At the r2SCAN (on a learned potential's structures, which DFT didn't relax again where its forces were small, with any size correction from that potential's own relaxations) level, LiFePO4 (Pnma) (ion: Li, by: vacancy, directions: 1) shows a migration barrier for Li by vacancies of 0.33 eV.